DFT results

We ran a mean-field microkinetic model on r2SCAN+rVV10//rev-vdW-DF2 (worse than guessing on published processes) on thermal ALD of Ir on Ir(111) from Ir(CH2CHCH2)3, then O2, then H2 (doses: 10 Pa for 2 s then 100 Pa for 10 s then 100 Pa for 10 s, with 5 s purges) (remark: this model missed its lab check; the precursor already loosens a ligand as it lands; the model has no sink for the precursor's carbon, so any that stays limits growth; self-limited growth) and found that its net Ir growth per cycle (100 °C) is 1.1 atoms/nm², its net Ir growth per cycle (200 °C) is 1.8 atoms/nm² and its net Ir growth per cycle (300 °C) is 2.5 atoms/nm².